crystal & space group & system & method & largest host-atom relaxation distance [angstrom] \\
\hline
Au4Cu & C2/m & neutral H interstitial, 30-atom cell & DFT (r2SCAN) & 0.129 \\